Zn3BeSe4 (space group I-42m) by r²SCAN => frequency-pressure slope of the highest phonon mode 11.4 cm-1/GPa, mode Grüneisen parameter of the highest-frequency phonon 1.68, lowest Grüneisen parameter among modes from 50 cm-1 upward -0.8, incompressibility 69 GPa